Computed values

## Ti3SnO8 (C222)
PBE0 results
maximum zone-centre vibrational frequency of the computational cell: 835.8 cm⁻¹
E_mix (ref. TiO2 and SnO2, both I41/amd): 21.98 meV per atom

## Ca2TaO3 (C2/m)
r2SCAN results
maximum zone-centre vibrational frequency of the computational cell: 521.8 cm⁻¹

## In2Al2N3As (Cm)
PET-OMat-S (machine-learned potential) results
maximum zone-centre vibrational frequency of the computational cell: 609.7 cm⁻¹

## TaNbNi2Ga2 (P-4m2)
SevenNet-l3i5 (machine-learned potential) results
maximum zone-centre vibrational frequency of the computational cell: 259.2 cm⁻¹
E_mix (ref. TaNiGa and NbNiGa, both F-43m): -2.104 meV per atom

## Ba4P2S (Cmce)
MACE-MPA-0 (machine-learned potential) results
maximum zone-centre vibrational frequency of the computational cell: 273.8 cm⁻¹

## Li2CuVS3Se (Cm)
HSE06 results
maximum zone-centre vibrational frequency of the computational cell: 509.0 cm⁻¹
E_mix (ref. Cu3VS3Se and Li3VS3Se, both R3m): -3.860 meV per atom

## ordered Sr0.5Ca1.5Si0.5Ge0.5O4 (C2)
HSE06 results
maximum zone-centre vibrational frequency of the computational cell: 906.6 cm⁻¹
E_mix (ref. Sr4SiGeO8 and Ca4SiGeO8, both F222): 4.127 meV per atom

## Rb2K3NaF6 (C2)
PBEsol results
maximum zone-centre vibrational frequency of the computational cell: 330.3 cm⁻¹